| crystal | space group | case | functional | remark | surface energy [J/m²] | lab value |
|---|---|---|---|---|---|---|
| ordered Ge0.5SiSn0.5C | Imm2 | (1 0 0)-oriented surface, 4.7 Å film | SevenNet-l3i5 (machine-learned potential) | - | 1.26 | - |
| Mg2AsI | R3m | (11-20)-oriented surface, 4.4 Å film | PBEsol | - | 0.32 | - |
| rock-salt TiN | Fm-3m | (0 0 1)-oriented surface, 8.4 Å film | PBE | doubtful: it includes the strain energy of another functional's geometry | 1.25 | - |
| RuNbO4 | Cmmm | (1 0 0)-oriented surface, 9.7 Å film | PBE | doubtful: it includes the strain energy of another functional's geometry | 1.04 | - |
| PdAg3 | Pnnm | (1 0 0)-oriented surface, 5.0 Å film | PBE | - | 0.87 | - |
| chalcopyrite CuInS2 | I-42d | (1 1 0)-oriented surface, 5.8 Å film | LDA | doubtful: it includes the strain energy of another functional's geometry | 0.61 | - |
| TiNbRu2 | P4/mmm | (1 1 0)-oriented surface, 4.3 Å film | PBE | doubtful: it includes the strain energy of another functional's geometry | 2.13 | - |
| Ni2Au3Al3 | P4mm | (110) surface, 11.5 Å film | PBE | doubtful: it includes the strain energy of another functional's geometry | 0.98 | - |
| ZrMnAuIn | P4mm | (1 1 0)-oriented surface, 4.9 Å film | MACE-MPA-0 (machine-learned potential) | - | 0.89 | - |
| In | P63/mmc | (0001)-oriented surface, 13.6 Å film | PBEsol+SOC | doubtful: it includes the strain energy of another functional's geometry | 0.45 | In (I4/mmm): mean surface energy = 0.63 J/m² (generally measured just below melting point) |
| fcc Ag | - | (1 1 1)-oriented surface, 16.4 Å film | PBEsol | - | 1.00 | Ag (Fm-3m): mean surface energy = 1.14 J/m² (crystal-vapour) |
| ZrNbC2 | R-3m | (10-10)-oriented surface, 4.6 Å film | PBEsol | - | 3.98 | - |